PBE0-D3(BJ)/SMD//B3LYP-D4 gives the breaking of the silicon–nitrogen bond of Si(CH₃)(OH)₂-NHSiH₃, a cluster mimicking SiCN, by the F⁻ anion with the NH₄⁺ cation in water (1 M pre-complexed etchant, +3 explicit H2O, associative route) (remark: this method missed its lab check) a reactant-complex free energy at 25 °C, referenced to the free reactants of 13.2 kJ mol⁻¹, a free energy of the Si–F bond-forming transition state TS1 relative to the isolated reactants at 25 °C of 60.4 kJ mol⁻¹, a relative free energy ΔG of the adduct IM1 at 25 °C (separated reactants taken as zero) of 45.2 kJ mol⁻¹, a Gibbs energy ΔG of transition state 2 (transfer of hydrogen) relative to the infinitely separated reactants at 25 °C of 56.9 kJ mol⁻¹, a Gibbs energy ΔG of the 2nd intermediate (addition complex) relative to the infinitely separated reactants at 25 °C of 35.5 kJ mol⁻¹ and a TS3 free energy vs. free reactants (Si-N bond rupture, 25 °C) of 36.8 kJ mol⁻¹.
PBE0-D3(BJ)/SMD//B3LYP-D4 gives the aqueous cleavage of the Si-O bond of Si(OH)-O at a corner of the cube Si8O12, whose other corners bear H (a cluster model of SiO2) by HF (extra explicit waters: 3, etchant: 1 M, mechanism: associative) (remark: this method missed its lab check) a reactant-complex free energy at 25 °C, referenced to the free reactants of 20.0 kJ mol⁻¹, a ΔG‡(TS1) vs. separated reactants (Si–F formation + H transfer, 25 °C) of 63.7 kJ mol⁻¹, a Gibbs free energy of the intermediate (adduct) relative to the separated reactants at 25 °C of 59.4 kJ mol⁻¹, a free energy of the second transition state (Si–O bond breaking and 2 hydrogen transfers) with respect to the isolated reactants at 25 °C of 64.3 kJ mol⁻¹ and a ΔG of the product complex vs. separated reactants (25 °C) of 8.0 kJ mol⁻¹.
r2SCAN-D4/SMD//B3LYP-D4 predicts that the aqueous oxidation of the Ge-Ge bond of Ge(GeH3)2(OH)-GeH3 (a cluster model of germanium) by H2O2 with NH3 (3 further explicit waters, etchant at 1 mol/L, its parts already together, multistep oxidation) (remark: this method missed its lab check) has a reactant-complex free energy at 25 °C, referenced to the free reactants of 15.7 kJ mol⁻¹, a Gibbs free energy of the intermediate (adduct) relative to the separated reactants at 25 °C of 35.3 kJ mol⁻¹, a G(TS2) − G(separated reactants) for Ge–O bond making, Ge–Ge and O–O bond breaking and H transfer at 25 °C of 65.5 kJ mol⁻¹ and a ΔG of the product complex vs. separated reactants (25 °C) of -340.3 kJ mol⁻¹.
ωB97M-V/SMD//B3LYP-D4 gives acid hydrolysis of the Ge-Ge bond of Ge(GeH₃)₂(OH)-GeH₃ with H₃O⁺ in aqueous solution (germanium cluster model) (3 extra explicit H2O, [etchant] = 1 M, direct route, no adduct) (remark: this method missed its lab check; probably too high, as the hydronium must stay beside the bond) a reactant-complex free energy at 25 °C, referenced to the free reactants of 13.8 kJ mol⁻¹, a free energy of the activated complex relative to the isolated reactants, Ge-O bond forming as the Ge-Ge bond breaks with H transfer, 25 °C of 163.7 kJ mol⁻¹ and a ΔG of the product complex vs. separated reactants (25 °C) of 22.6 kJ mol⁻¹.
PBE0-D3(BJ)/SMD//B3LYP-D4 predicts that the aqueous oxidation of the Ge-Ge bond of GeH(GeH3)2-GeH3 (a cluster model of germanium) by H2O2 with HCl (3 further explicit waters, etchant at 1 mol/L, its parts already together, one-step oxidation) (remark: this method missed its lab check) has a reactant-complex free energy at 25 °C, referenced to the free reactants of 26.2 kJ mol⁻¹, a Gibbs energy of the transition state relative to the separated reactants (2 Ge-O bonds form, Ge-Ge breaks, O-O breaks and H transfer, 25 °C) of 131.9 kJ mol⁻¹ and a ΔG of the product complex vs. separated reactants (25 °C) of -323.2 kJ mol⁻¹.
LC-ωPBE-D3(BJ)/SMD//B3LYP-D4 predicts that aqueous In-P scission with HF as the etching species (In(OH)₂(H₂O)-PH₂ cluster for InP) (1 additional explicit water molecule(s), 1 M etchant, pathway starting with coordination of the new group to the metal) (remark: this method missed its lab check; includes the metal's uptake of water; the metal may hold too few waters) has a reactant-complex free energy at 25 °C, referenced to the free reactants of -12.9 kJ mol⁻¹, a Gibbs energy at 25 °C of the hydrogen-transfer transition state TS1 with respect to the infinitely separated reactants of 52.5 kJ mol⁻¹, a G(INT1) − G(separated reactants), intact bond, metal with no new group other than water, 25 °C of 18.4 kJ mol⁻¹, a ΔG(separated reactants → transition state 2) for forming the In–F bond at 25 °C of 46.5 kJ mol⁻¹, a Gibbs free energy of the second intermediate (bond intact, new non-water ligand on the metal) relative to the separated reactants at 25 °C of 1.7 kJ mol⁻¹ and a TS3 free energy vs. free reactants (In-P bond rupture, 25 °C) of 8.4 kJ mol⁻¹.
LC-ωPBE-D3(BJ)/SMD//B3LYP-D4 gives the aqueous cleavage of the Si-Ge bond of SiH2(GeH3)-GeH3 (a cluster model of SiGe) by F⁻ (4 further explicit waters, etchant at 1 mol/L, associative path) (remark: this method missed its lab check) a reactant-complex free energy at 25 °C, referenced to the free reactants of 25.8 kJ mol⁻¹, a free energy of the Si–F bond-forming transition state TS1 relative to the isolated reactants at 25 °C of 59.8 kJ mol⁻¹, a relative free energy ΔG of the adduct IM1 at 25 °C (separated reactants taken as zero) of 57.6 kJ mol⁻¹, a ΔG of the second intermediate vs. separated reactants (bond broken, new group bound to the center, 25 °C) of 88.4 kJ mol⁻¹, a G_rel of intermediate 3 (bond cleaved, new substituent on the central atom, 25 °C, zero at isolated reactants) of 89.8 kJ mol⁻¹ and a fourth transition-state free energy with respect to infinitely separated reactants (hydrogen transfer, 25 °C) of 95.1 kJ mol⁻¹.
PBE0-D3(BJ)/SMD//B3LYP-D4 gives acidic Al–N hydrolysis (cluster: Al(OH)₂(H₂O)-NH₂, model for: AlN, etchant: aq. H₃O⁺) (reactants plus 3 explicit H2O, etchant conc. 1 M, hydrolysis route) (remark: this method missed its lab check; includes the metal's uptake of water; the metal may hold too few waters) a reactant-complex free energy at 25 °C, referenced to the free reactants of -7.6 kJ mol⁻¹, a Gibbs free energy of the TS relative to separated reactants, Al-N cleavage with H transfer, at 25 °C of 29.5 kJ mol⁻¹ and a ΔG of the product complex vs. separated reactants (25 °C) of -30.9 kJ mol⁻¹.
DLPNO-CCSD(T)/CBS//B3LYP-D4 plus ωB97M-V/SMD solvation predicts that the splitting of the silicon model compound SiH(OH)₂-SiH₃ at the Si-Si bond by the NH₂O⁻ anion in water (extra explicit waters: 3, etchant: 1 M, mechanism: associative) (remark: this method missed its lab check) has a reactant-complex free energy at 25 °C, referenced to the free reactants of -27.9 kJ mol⁻¹, a free energy of the Si–O bond-forming transition state TS1 relative to the isolated reactants at 25 °C of 9.2 kJ mol⁻¹, a relative free energy ΔG of the adduct IM1 at 25 °C (separated reactants taken as zero) of -6.3 kJ mol⁻¹, a free energy of the second transition state (Si–Si bond breaking) with respect to the isolated reactants at 25 °C of 9.9 kJ mol⁻¹, a ΔG of the second intermediate vs. separated reactants (bond broken, new group bound to the center, 25 °C) of -11.6 kJ mol⁻¹ and a Gibbs energy ΔG of transition state 3 (hydrogen transfer step) with respect to infinitely separated reactants at 25 °C of -11.9 kJ mol⁻¹.
ωB97M-V/SMD//B3LYP-D4 predicts that Ge–Ge bond scission in GeH₂(OH)-GeH₃ (Ge cluster model) by aqueous OH⁻ in the presence of N(CH₃)₄⁺ (1 M pre-complexed etchant, +3 explicit H2O, associative route) (remark: this method missed its lab check) has a reactant-complex free energy at 25 °C, referenced to the free reactants of 6.9 kJ mol⁻¹, a ΔG‡(TS1) vs. separated reactants (Ge–O formation + H transfer, 25 °C) of 34.0 kJ mol⁻¹, a relative free energy ΔG of the adduct IM1 at 25 °C (separated reactants taken as zero) of 21.4 kJ mol⁻¹, a free energy of the second transition state (Ge–Ge bond breaking) with respect to the isolated reactants at 25 °C of 57.5 kJ mol⁻¹, a ΔG of the second intermediate vs. separated reactants (bond broken, new group bound to the center, 25 °C) of 44.4 kJ mol⁻¹ and a Gibbs energy ΔG of transition state 3 (hydrogen transfer step) with respect to infinitely separated reactants at 25 °C of 69.6 kJ mol⁻¹.
r2SCAN-D4/SMD//B3LYP-D4 predicts that the aqueous cleavage of the Si-Ge bond of SiH(OH)2-GeH3 (a cluster model of SiGe) by OH⁻ with N(CH3)4⁺ (3 further explicit waters, etchant at 1 mol/L, its parts already together, associative path) (remark: this method missed its lab check) has a reactant-complex free energy at 25 °C, referenced to the free reactants of -19.9 kJ mol⁻¹, a Gibbs free energy of the first transition state (Si-O bond formation and 2 H transfers) relative to the separated reactants at 25 °C of 26.8 kJ mol⁻¹, a relative free energy ΔG of the adduct IM1 at 25 °C (separated reactants taken as zero) of -2.3 kJ mol⁻¹, a ΔG of the second intermediate vs. separated reactants (bond broken, new group bound to the center, 25 °C) of -52.9 kJ mol⁻¹, a Gibbs energy ΔG of transition state 3 (hydrogen transfer step) with respect to infinitely separated reactants at 25 °C of -46.6 kJ mol⁻¹ and a ΔG of the product complex vs. separated reactants (25 °C) of -108.6 kJ mol⁻¹.
PBE0-D3(BJ)/SMD//B3LYP-D4 gives the aqueous oxidation of the Si-Si bond of SiH(OSiH3)2-SiH3 (a cluster model of silicon's native oxide) by H2O2 with F⁻ (3 further explicit waters, etchant at 1 mol/L, its parts already together, multistep oxidation) (remark: this method missed its lab check) a reactant-complex free energy at 25 °C, referenced to the free reactants of 31.0 kJ mol⁻¹, a ΔG‡(TS1) vs. separated reactants (Si–O formation + H transfer, 25 °C) of 47.0 kJ mol⁻¹, a Gibbs free energy of the intermediate (adduct) relative to the separated reactants at 25 °C of 38.8 kJ mol⁻¹, a relative free energy ΔG of transition state 2 (Si–O formation with rupture of Si–Si and O–O) at 25 °C with the separated reactants taken as zero of 64.5 kJ mol⁻¹ and a ΔG of the product complex vs. separated reactants (25 °C) of -487.8 kJ mol⁻¹.